Formula & Symmetry & Method & Minimum optical phonon frequency ω_min at the Γ point (imaginary modes negative) [cm⁻¹] \\
\hline
MgCdZn2Se4 & Cm & DFT (PBEsol) & 42.25 \\
In2SeS & Pmn21 & MACE-MPA-0+D3(BJ) (machine-learned potential) & 19.89 \\
Ni6In2N & Fm-3m & DFT (PBEsol) & 96.01 \\
Ag2CdGeSeTe3 & #8 & SevenNet-0 (machine-learned potential) & 28.38 \\
Pd2AuIn2 & #127 & MACE-MPA-0 (machine-learned potential) & 16.47 \\
Y2Ni3B6 & #65 & SevenNet-l3i5 (machine-learned potential) & 140.6 \\
Pt3Ni2Au & #123 & MACE-MPA-0 (machine-learned potential) & 53.01 \\
Ca2AsH & #129 & DFT (PBEsol) & 91.49 \\
BaMgO2 & #129 & MACE-MPA-0 (machine-learned potential) & 75.71 \\
CdHg2STe2 & #44 & DFT (PBEsol) & 15.02 \\
MgHg2Zn2Te5 & #119 & DFT (PBEsol) & 19.04 \\
TiTa4Nb5 & P4/mmm & DFT (PBEsol) & 30.38 \\
CoPdNi4 & P3m1 & DFT (PBEsol) & 67.47 \\
Ba2MgAsSb & #36 & PET-MAD-S 1.6 (machine-learned potential) & 55.08 \\
TaMoN2 & #164 & MACE-MPA-0 (machine-learned potential) & 116.3 \\
RhAuGa3 & #12 & DFT (PBEsol) & 24.68 \\